Formula; Space group; System; Theory; Result
monoclinic Ag2Cu3InSn2; Pm, no. 6; at 3 gigapascals; r²SCAN; DOS within ~0.2 eV of EF 0.320 states/eV per atom
hexagonal Ni4SnSi; P-6m2, no. 187; -; GGA-PBEsol; mean atomic volume 12.1 Å³ per atom
trigonal SnSi5C6; P3m1, no. 156; +4.5% strain along the [0001] axis, no transverse cell relaxation; GGA-PBEsol; computed band-gap energy 0.53 eV
Ti2NbTaSi4; Pmmm; -0.8% biaxial strain in the (010) plane; GGA-PBE; "longest Si bond length in the first coordination shell 2.989 angstrom; εzz (z normal to the (010) plane) 0.673 %"